monoclinic Hf₀.₅Zr₀.₅O₂, space group P21/c, doped with magnesium (3.12% of cation sites) and containing 1.56% compensating oxygen vacancies, film constrained in plane to the (001) net of the polar phase, biaxially strained by +1%, own lowest-energy orientation, alloy modeled by one Zr₁₆Hf₁₅MgO₆₃ SQS by LDA (remark: not checked against measurements) → energy relative to the polar Pca21 film -43.0 meV per formula unit
diamond (carbon), B interstitial (Bᵢ), total spin moment of 1 μB in the 0 charge state and 0 μB in the -1 charge state by HISS (remark: the same atoms are lower as another defect; may be a broken-symmetry spin state; it has rearranged away from the named sites) → mass-weighted displacement ΔQ between the charge states (0/-1) 1.15 amu^½ Å, largest displacement of an atom between the charge states (0/-1) 0.17 Å
HfO₂ (hafnium oxide) (space group No. 29), Ta–C defect pair (Ta_Hf–C_O), charge 0, spin 1/2, on the O site with 3 Hf at a mean 2.10 Å, about C1 symmetry, nucleus: O with 3 Hf at 2.14 to 2.24 Å and 1 Ta at 2.21 Å, 2.74 Å from the atom with the most spin by DD-PBE0 on HSE06 geometries (remark: this charge is never the stable one; the electron may be partly the host's own) → isotropic ¹⁷O hyperfine coupling a -20.7 MHz, axial ¹⁷O hyperfine coupling b (A∥ = a + 2b) -6.08 MHz, quadrupole coupling eQVzz/h of ¹⁷O -2.20 MHz, net spin on the atom (in its Voronoi cell) 0.043 electrons
Bi_Ta in a-Ru₅₀Ta₅₀, arithmetic mean over sites by PBEsol on r2SCAN geometries (remark: not checked against measurements; a learned potential made the glass; only 2 sites gave a value) → substitution energy (against bulk Bi and bulk Ta) 1.74 eV